| Formula | Space group | Case | Theory | Result |
|---|---|---|---|---|
| InGa4AlP6 | Pmm2 | B substituting for Ga (site 2 of 4), 1 in 8 | HSE06 | calculated largest eigenvalue gap in the neighborhood of the Fermi level 1.829 eV; calculated highest occupied to lowest unoccupied eigenvalue gap 1.829 eV |
| MgSbSe2Br (110) | C2/m, no. 12 | thickness t = 11.3 Å | HSE06 | average nearest-neighbor distance 2.570 angstrom; height difference between the highest and lowest nuclei in the film 10.61 angstrom; minimum interatomic distance 2.491 angstrom |